Computed values

GGA-PBE gives D022 vanadium trialuminide a lowest q = 0 optical phonon frequency ν_opt (minus sign if imaginary) of 214.6 cm⁻¹.

r²SCAN predicts that trigonal copper gallium oxide (space group P3m1, No. 156) (remark: doubtful: it includes the strain energy of another functional's geometry) has a formation enthalpy of -1.2 eV/atom.

GGA-PBEsol predicts that triclinic MgAg2SiS4 (space group P1, No. 1) has a directionally averaged hole effective mass (harmonic mean) of 0.613 mₑ and an energy relative to the I-4 ordering of 20.29 meV atom⁻¹.

GGA-PBEsol gives trigonal CdHgSSe (space group P3m1, No. 156) (biaxial ε_∥ = -3%, (0001) plane) a mean atomic volume of 26 Å3/atom.